Computed values

Ga1 Lu3 N1 [Pm-3m, No. 221] by r2SCAN meta-GGA -> bulk resistivity at room temperature 25.0 μΩ·cm